First-principles data

BaYScZrO6 (R3, no. 146) by DFT-r2SCAN -> bulk modulus 147 GPa
LuCuO3 (P212121) by r2SCAN+U -> bulk modulus 162 GPa
NbWMn2 (Fm-3m) by DFT-r2SCAN -> net moment 0.00 μB per atom
titanium ruthenium osmium antimonide Ti7Ru5Os4Sb4 (R3m, no. 160) by DFT-r2SCAN -> energy of formation -0.66 eV per atom
Mn4CuGe (P4/mmm) by DFT-r2SCAN -> largest atomic moment 3.69 μB, magnetisation 0.00 T, size of the spin polarisation at Fermi level 0.00 %, lead of parallel spins over the best other order -199 meV per magnetic atom
zinc manganese tin oxide Zn2MnSnO6 (R3, no. 146) by r2SCAN+U+rVV10 -> density 6.36 g/cm³, energy above competing phases 56 meV/atom
Ni2Cu3 (R-3m) by DFT-r2SCAN -> volume 11.0 Å³ per atom
Li2Mn(CO3)2(O2) (P-1, no. 2) by r2SCAN+U -> shear modulus 30 GPa, Young's modulus 75 GPa